Interstitial He at the core of the basal 90° Shockley partial dislocation with C core atoms in silicon carbide (No. 186) (4H polytype, Burgers vector 1/3⟨1-100⟩, line along ⟨11-20⟩, glide plane (0001), core structure: glide set, with the single-period reconstruction, one defect per 12.3 Å of line) was studied in HSE06 on r2SCAN geometries (remark: not checked against measurements), where its equilibrium charge state q at the dislocation core for E_F = E_VBM + E_g/2 equals 0.00 e and its stable q (bulk site, E_F − E_V = E_g/2) equals 0.00 e.